Simulation summary

Formula; Case; Method; Remark; Segregation energy from the film's middle (negative if favorable) [eV per Sm]
freestanding HfO2 membrane with (101) faces and 6 cation layers, derived from the tetragonal P42/nmc polymorph; indexed on a 3.6 × 3.6 × 5.2 Å cell, bare, doped with 2 Sm for Hf and 1 O vacancy per 45 Å² cell, dopants in the second cation layer; r2SCAN+rVV10; "this method missed its lab check; the doped film is only metastable; the doped film is only metastable with the dopants in the middle"; -0.505